Calculated properties

AgCuIn2S4 (I-42m, tetragonal) by PET-OMat-S (machine-learned potential) → second-order elastic constant C44 26.81 GPa, Hill-averaged Poisson ratio 0.354, longitudinal sound velocity vl (polycrystalline) 4.241 km/s, polycrystalline transverse sound velocity 2.018 km/s, θD from the mean sound velocity 236.5 K
MgCu2SiTeS3 (Pmn2_1, orthorhombic) by MACE-MPA-0 (machine-learned potential) → G_VRH 21.74 GPa, VRH-averaged elastic modulus E 58.14 GPa, highest zone-center phonon frequency of the computed cell 444.3 cm⁻¹, mixing energy relative to MgCu2SiS4 and MgCu2SiTe4 in the Pmn21 structure 44.92 meV atom⁻¹, Hill-averaged Poisson ratio 0.337, longitudinal sound velocity vl (polycrystalline) 4.734 km/s